{"compound": "SrMoSiO5", "space_group": "C2/c", "system": "(110) surface, ending in SiO over O, from the bulk band edges", "method": "DFT-HSE06", "E_vac − E_CBM [eV]": 5.18}
{"compound": "InAl3N4", "space_group": "Cm", "system": "(10-1) surface, ending in InAlN2 over N, from the bulk band edges", "method": "DFT-HSE06", "E_vac − E_CBM [eV]": 1.90}
{"compound": "Cs3AlP2", "space_group": "P21/c", "system": "(10-1) surface, ending in Cs over Cs and 2 Cs, from the bulk band edges", "method": "DFT-HSE06", "E_vac − E_CBM [eV]": 0.27}
{"compound": "Al2GaBiO6(001)", "space_group": "C2/c", "system": "terminated by O over O and Al, from the bulk band edges", "method": "DFT-HSE06", "E_vac − E_CBM [eV]": 3.13}
{"compound": "NiAg2Ba2O2Se2(103)", "space_group": "I4/mmm", "system": "terminated by half a plane of OSe2 over BaAg, from the bulk band edges", "method": "DFT-r2SCAN", "E_vac − E_CBM [eV]": 4.18}
{"compound": "RbCON4H(001)", "space_group": "P-1", "system": "terminated by O over C, from the bulk band edges", "method": "DFT-r2SCAN", "E_vac − E_CBM [eV]": 1.39}
{"compound": "Ba4Ta2O9", "space_group": "P63/m", "system": "(0001) surface, ending in half a plane of Ba over 3 O, from the bulk band edges", "method": "DFT-r2SCAN", "E_vac − E_CBM [eV]": -1.02}
{"compound": "Ga3AlO6", "space_group": "P-1", "system": "(001) surface, ending in 2 O over GaAl, from the bulk band edges", "method": "DFT-HSE06", "E_vac − E_CBM [eV]": 4.54}
{"compound": "AgAlSeS", "space_group": "I212121", "system": "(110) surface, ending in Se over AgAl, from the bulk band edges", "method": "DFT-HSE06", "E_vac − E_CBM [eV]": 3.95}
{"compound": "SrMnC2O6(01-12)", "space_group": "R-3", "system": "terminated by half a plane of O over C, O, half a plane of O and SrMn, from the bulk band edges", "method": "DFT-HSE06", "E_vac − E_CBM [eV]": 1.73}
{"compound": "Er(OH)2Cl", "space_group": "P21/m", "system": "(10-1) surface, ending in O over H, from the bulk band edges", "method": "r2SCAN+rVV10", "remark": "4f levels left out", "E_vac − E_CBM [eV]": 1.47}
{"compound": "Mn3P2O8(011)", "space_group": "P2_1/c", "system": "terminated by half a plane of O over Mn, half a plane of O and P, from the bulk band edges", "method": "DFT-HSE06", "E_vac − E_CBM [eV]": 2.47}
{"compound": "Ca5Si2O8(CO3)", "space_group": "P21/c", "system": "(100) surface, ending in O over C, from the bulk band edges", "method": "DFT-r2SCAN", "E_vac − E_CBM [eV]": 1.32}
{"compound": "NiY2BaO5(010)", "space_group": "Immm", "system": "terminated by 2 O over BaY2NiO, from the bulk band edges", "method": "r2SCAN+U", "E_vac − E_CBM [eV]": 2.82}
{"compound": "MnCsI3(10-11)", "space_group": "P6_3/mmc", "system": "terminated by half a plane of I over CsI, from the bulk band edges", "method": "DFT-HSE06", "E_vac − E_CBM [eV]": 2.49}
{"compound": "In3Cu3SiSe8(102)", "space_group": "P-4", "system": "terminated by Se over Cu and CuSiSe, from the bulk band edges", "method": "DFT-HSE06", "E_vac − E_CBM [eV]": 4.42}
{"compound": "Na2CaP2S6·8H2O(10-1)", "space_group": "C2/c", "system": "terminated by 4 H over S, from the bulk band edges", "method": "DFT-HSE06", "E_vac − E_CBM [eV]": 1.66}
{"compound": "Sr3CuIrO6", "space_group": "C2/c", "system": "(110) surface, ending in O over Sr, from the bulk band edges", "method": "DFT-HSE06", "E_vac − E_CBM [eV]": 2.47}
{"compound": "tetragonal perovskite SnTiO3(100)", "system": "terminated by TiO2 over SnO, from the bulk band edges", "method": "DFT-HSE06", "E_vac − E_CBM [eV]": 2.32}
{"compound": "Nb3InO9(001)", "space_group": "P2_1", "system": "terminated by 2 O over In, O and O, from the bulk band edges", "method": "DFT-r2SCAN", "E_vac − E_CBM [eV]": 4.40}
{"compound": "Al4SiO8(20-1)", "space_group": "C2/m", "system": "terminated by O over Al, from the bulk band edges", "method": "DFT-r2SCAN", "E_vac − E_CBM [eV]": 3.94}
{"compound": "NaH4PO8S(001)", "space_group": "P2_1", "system": "terminated by O over Na, from the bulk band edges", "method": "r2SCAN+rVV10", "E_vac − E_CBM [eV]": 1.34}
{"compound": "CH5B9Br5Cs", "space_group": "P4/nmm", "system": "(101) surface, ending in H over H, from the bulk band edges", "method": "DFT-HSE06", "E_vac − E_CBM [eV]": 2.34}
{"compound": "Ba7B4S13(010)", "space_group": "C2/c", "system": "terminated by S over 2 S, from the bulk band edges", "method": "r2SCAN+rVV10", "E_vac − E_CBM [eV]": 2.30}